{"formula": "cubic O3Y2", "case": "Ni(i) defect", "xc": "r2SCAN with HSE06 band edges", "remark": "a lower state may be missing; the carriers may be the host's own; a charge may not be stable", "upper limit of the stable charge-state range [e]": 4}
{"formula": "Si2Ti", "sg": "Fddd", "case": "Sc(Ti) defect, rich limits set by the pure elements or spontaneous vacancies, ignoring other compounds", "xc": "PBEsol on r2SCAN geometries", "remark": "not checked against measurements", "dissolution energy of Sc from bulk Sc (Ti-rich) [eV]": 0.83, "dissolution energy of Sc from bulk Sc (Si-rich) [eV]": -1.18}
{"formula": "polar orthorhombic (Pca21) Hf0.5Zr0.5O2 with Ca on 6.25% of the cation sites and compensating vacancies on 3.12% of the O sites", "case": "(111) film at -2% biaxial strain, one quasi-random Hf15Zr15Ca2O62 cell, lowest unconstrained path found for polarization reversal in 32 formula units", "xc": "HSE06 on r2SCAN+rVV10 geometries", "theoretical bandgap energy (at the transition state) [eV]": 5.46}
{"formula": "ferroelectric LiNbO3", "sg": "R3c", "case": "Pd(Nb) defect", "xc": "hybrid DFT (HSE06)", "remark": "this charge state isn't settled", "shortest Pd–O separation, defect charge +7 [Å]": 1.87, "off-center displacement of Pd (charge state +7) [Å]": 0.51, "shortest Pd–O separation, defect charge +6 [Å]": 1.87, "off-center displacement of Pd (charge state +6) [Å]": 0.48}